Simulation summary

Task: estimate the RPBE//r2SCAN+rVV10 result for the reaction H(surface) + 1/2 Br2(g) → Br(surface) + 1/2 H2(g) on H-terminated Si(110) (one H per top Si atom) with 7.2 H per nm² replaced by Br (1.25 nm² surface cell) (remark: r2SCAN+rVV10 missed its lab check on metals; a rebuilt layer, which a real surface needn't reach).
Answer: mean ΔE_rxn from zero up to this coverage -0.90 eV

Q: What does rev-vdW-DF2//r2SCAN+rVV10 give for the reaction HF(g) → F(surface) + 1/2 H2(g) on F/Cu(110) with 22.3 F atoms nm⁻² adsorbed on the originally clean surface (0.72 nm² surface cell) (remark: r2SCAN+rVV10 missed its lab check; a rebuilt layer, which a real surface needn't reach)?
A: The mean ΔE_rxn from zero up to this coverage is 0.15 eV.

Q: What does r2SCAN+rVV10 give for the reaction HBr(g) → HBr(surface, split or whole) on reorganized form of the bare monoclinic HfO2 (001) facet after HBr adsorption to a coverage of 2.8 nm⁻² (1.05 nm² surface cell) (remark: not checked against measurements)?
A: The mean ΔE_rxn from zero up to this coverage is -2.17 eV and the mean energy change of the reaction on going from 0.9 nm⁻² to this coverage is -1.78 eV.

Q: What does RPBE//r2SCAN+rVV10 give for the reaction HCl(g) → HCl(surface, split or whole) on AlN(10-10), with one OH on each top Al and one H on each top N, after adsorbing 6.5 HCl per nm² (0.93 nm² cell) (remark: not checked against measurements; a rebuilt layer, which a real surface needn't reach; the starting surface has a lower form)?
A: The mean ΔE_rxn from zero up to this coverage is -0.85 eV and the mean energy change of the reaction on going from 4.3 nm⁻² to this coverage is -1.22 eV.

Task: estimate the HSE06//r2SCAN+rVV10 result for the reaction N(surface) + 3 HCl(g) → 3 Cl(surface) + NH3(g) on chlorine-modified β-Si3N4(10-10), obtained from the clean surface by replacing 3.0 N/nm² with 3 Cl apiece (1.32 nm² surface cell) (remark: not checked against measurements; a rebuilt layer, which a real surface needn't reach; this coverage is unstable against its neighbours, or a lower structure was missed).
Answer: mean ΔE_rxn from zero up to this coverage -3.98 eV and mean energy change of the reaction on going from 2.3 nm⁻² to this coverage -2.17 eV

Task: estimate the RPBE//r2SCAN+rVV10 result for the reaction HCl(g) → HCl(surface, split or whole) on pristine rutile TiO2(110) after adsorption of 0.9 HCl/nm² (1.15 nm² surface cell) (remark: not checked against measurements; sensitive to the slab's thickness).
Answer: mean ΔE_rxn from zero up to this coverage -0.71 eV

Q: What does RPBE//r2SCAN+rVV10 give for the reaction HCl(g) → HCl(surface, split or whole) on OH-terminated amorphous Al2O3 (restructured, HCl uptake of 5.4 molecules nm⁻²) (1.11 nm² surface cell) (remark: not checked against measurements; a rebuilt layer, which a real surface needn't reach; one patch of a glass that a learned potential made)?
A: The mean ΔE_rxn from zero up to this coverage is -0.49 eV and the mean energy change of the reaction on going from 3.6 nm⁻² to this coverage is -0.23 eV.

Task: estimate the rev-vdW-DF2//r2SCAN+rVV10 result for the reaction N(g) → N(surface) on N/Mo(110) with 10.7 N atoms nm⁻² adsorbed on the originally clean surface (0.84 nm² surface cell) (remark: r2SCAN+rVV10 missed its lab check; a rebuilt layer, which a real surface needn't reach).
Answer: mean ΔE_rxn from zero up to this coverage -6.68 eV